{"compound": "(110)-oriented W₂Cr surface", "space_group": "I4/mmm", "system": "slab thickness = 10.8 Å", "method": "DFT-PBEsol", "surface energy [J/m2]": 3.45}
{"compound": "NbWMo2", "space_group": "F-43m", "system": "(110) surface, 4.5 Å film", "method": "DFT-HSE06", "work function [eV]": 4.37}
{"compound": "Cs₂SeF₄Cl₂", "space_group": "I4/m", "method": "DFT-PBEsol", "hole mass (harmonic mean over directions) [m_e]": 3.404, "shear modulus (Hill average) [GPa]": 3.86, "Young's modulus (Hill average) [GPa]": 8.08, "elastic constant C11 [GPa]": 12.98, "elastic constant C12 [GPa]": -1.38}
{"compound": "HfTiNbSi₆", "space_group": "Imm2", "method": "DFT (LDA)", "density of states within about 0.2 eV of the Fermi level [states/eV per atom]": 0.611}
{"compound": "Cs4Pb2Cl4I3Br", "space_group": "Amm2", "method": "DFT-r2SCAN", "hole mass (harmonic mean over directions) [m_e]": 0.529, "energy of mixing from Cs2PbCl2Br2 and Cs2PbCl2I2 in the I4/mmm structure [meV/atom]": 1.761}
{"compound": "MoSi2", "space_group": "Pnma", "system": "(001) surface, 16.7 Å film", "method": "DFT (LDA)", "remark": "doubtful: it includes the strain energy of another functional's geometry", "surface energy [J/m2]": 3.02}
{"compound": "BaCuGe₃", "space_group": "Fmm2", "method": "DFT-r2SCAN", "volume [Å³/atom]": 21.2}
{"compound": "(112̄0)-oriented Ba₂ZnAl surface", "space_group": "R3m", "system": "slab thickness = 4.5 Å", "method": "DFT-HSE06", "computed band gap [eV]": 0.00}
{"compound": "SnPt₂SSe₅", "space_group": "P3m1", "method": "rVV10", "density of states within about 0.4 eV of the Fermi level [states/eV per atom]": 0.202}
{"compound": "(100)-oriented Rb₂CuAuCl₆ surface", "space_group": "I4/mmm", "system": "slab thickness = 14.0 Å", "method": "DFT (LDA)", "remark": "doubtful: it includes the strain energy of another functional's geometry", "surface energy [J/m2]": 0.26}
{"compound": "InCrS₃", "space_group": "Cmc2₁", "system": "ultrathin sheet, layer count 1", "method": "r²SCAN+rVV10", "electron affinity [eV]": 4.99}
{"compound": "Si₂GeSn", "space_group": "Imm2", "system": "neutral germanium vacancy (V(Ge)), pure-element reservoirs, 32-atom supercell", "method": "PET-MAD-S 1.6 (machine-learned potential)", "formation energy [eV]": 3.38}